First-principles data

Co2 Ir1 Ni1 (space group P3m1), -0.5% axial strain in the [1-100] direction
functional: PBE
density of states within about 0.2 eV of the Fermi level: 1.299 states/eV per atom
spin polarisation near the Fermi level: -24.78 %
largest spin moment on one atom: 1.741 μB
energy relative to the unstrained cell: 0.299 meV/atom
uniaxial stress, positive in tension: -1.592 GPa